Formula, Space group, Case, Method, Remark, Result
an O vacancy near the interface of amorphous HfO2 on monolayer MoS2, -, "3.0 Å into the amorphous HfO2 from interface 2, at a site bonded to 4 Hf, Fermi level at the VBM of monolayer MoS2, against O2 molecules", HISS, one site in one model; not checked against measurements, formation energy of the +1 charge state 3.70 eV; formation energy of the 0 charge state 6.71 eV
the gas-phase protolysis In(NH2)Cl2 + NH3 → In(NH2)2Cl + HCl, -, -, PW6B95-D3(BJ)//ωB97X-D3(BJ), -, ΔHr(T = 298 K) 101.5 kJ mol⁻¹
clean Cu(100), -, "C atom (in C2H5Zn; bonded to 2 H, C and Zn) of the adsorbed product of the step ZnEt2 → ZnEt* + Et*, areal coverage of 0.99 per square nanometer", r²SCAN on r²SCAN+rVV10 geometries, the product may have lower forms, "C Bader charge (ground state) -0.29 e; Q_Bader of C (final state, incl. core-hole charge) -1.13 e; screening electrons gained by the adsorbate with the core hole (Bader count, which overstates charge transfer) 0.69"
first transition state in the aqueous cleavage of the Si-P bond of SiH2(OH)-PH2 (a cluster model of phosphorus-doped silicon) by HF with H3O⁺, -, "3 further explicit waters, etchant at 1 mol/L, its parts already together, associative path; at this point: Si-F forms and 2 H transfers", B3LYP-D4/C-PCM, -, interatomic distance r(Si-P) for the bond to the departing group 2.272 Å; absolute value of the imaginary frequency 191 cm⁻¹; incipient Si–F bond length 2.135 Å; angle between the incoming and leaving groups at the reaction center 83 degrees
"hydroxylated anatase TiO2(001), with 4.7 terminal OH per nm²", -, "Ti atom (in C12H30N3Ti; bonded to 3 N, and to O of the surface) of the adsorbed product of the step O-H* + Ti(NEt2)4 → O-Ti(NEt2)3* + HNEt2, coverage 0.78 per nm²", r²SCAN ΔSCF on r²SCAN+rVV10 geometries, "its lab check passed, but had no case like this; the real surface's full reconstruction is left out; the product may have lower forms; less sure for a transition metal in a compound", "titanium 2p3/2 core-electron binding energy shift (ΔCEBE) from the same level in the substrate -2.72 eV; Ti 2p3/2 CLS in the initial-state approximation, relative to the substrate peak -2.86 eV; Ti 2p3/2 core-level shift from the substrate line (final-state part only) 0.14 eV"
gas-phase reaction SiF₃OH + H₂O → SiF₂(OH)₂ + HF, -, -, PW6B95-D3(BJ)//ωB97X-D3(BJ), -, ΔHr(T = 298 K) 33.6 kJ mol⁻¹
IrO₂, P4₂/mnm, "vacancy-mediated migration of La, Ir-site substitutional–vacancy pair, vacancy also on the Ir site", PBEsol on r²SCAN geometries, the same calculation in r2SCAN missed its lab check; a structure wasn't relaxed in its final electronic state, Q at fixed vacancy concentration 3.47 eV
cubic Y₂O₃, Ia3̄, "O–Ge defect pair (Oᵢ–Ge_Y), charge +2, spin 1/2, on the Y site with 6 O at a mean 2.28 Å, about C1 symmetry, nucleus: O with 1 O at 1.44 Å, 1 Ge at 1.92 Å and 2 Y at 2.54 to 2.68 Å, part of the defect, 2.58 Å from the atom with the most spin", r²SCAN on HSE06 geometries, in a test radical the isotropic part was over 25% off the all-electron value, "isotropic hyperfine interaction with the oxygen-17 nucleus -18.8 MHz; axial component of the ¹⁷O hyperfine tensor, (A∥ − A_iso)/2 -18.0 MHz"
a-Ga-Zn-O (cation ratio Ga:Zn = 5:1), -, "Ga atom (bonded to 4 O; 3.78 Å from the defect) at interstitial H (charge -1; as H on metal; nearest metals Ga at 1.6 Å, Ga at 2.3 Å, Ga at 2.8 Å, Ga at 2.9 Å and Zn at 3.0 Å)", LAK on r²SCAN geometries, such values missed their lab check; a learned potential made the glass; usually not the lowest form at this charge, C_Q(⁷¹Ga) -17.4 MHz
α-BeO, -, "Ar diffusing interstitially, path: the lowest for long-range travel, charge 0", DFT (r2SCAN), not checked against measurements, Em 1.25 eV
(101̄0)-oriented β-Si₃N₄ with surface concentrations of 4.5 × 10¹⁴ NH₂/cm² and 4.5 × 10¹⁴ NH/cm², -, "Zn atom (bonded to 2 C, and to N of the surface) of intact adsorbed ZnEt2, areal coverage of 0.76 per square nanometer", r²SCAN ΔSCF on r²SCAN+rVV10 geometries, not checked against measurements, chemical shift of the Zn 2p3/2 binding energy relative to Zn bonded to 2 C in gaseous ZnEt2 -2.76 eV; initial-state part of the Zn 2p3/2 shift (relative to Zn bonded to 2 C in gaseous ZnEt2) -1.57 eV; final-state (screening) part of the Zn 2p3/2 shift (relative to Zn bonded to 2 C in gaseous ZnEt2) -1.19 eV
HfZrO4, Pc, "Cr on Hf's site, polar orthorhombic phase, Hf and Zr in alternate (001) planes, charge -2, spin 2, about C1 symmetry, nucleus: Cr with 5 O at 2.05 to 2.28 Å, part of the defect and with the most spin", hybrid DFT (HSE06), not checked against measurements, ⁵³Cr quadrupole coupling constant 22.7 MHz; asymmetry parameter η 0.58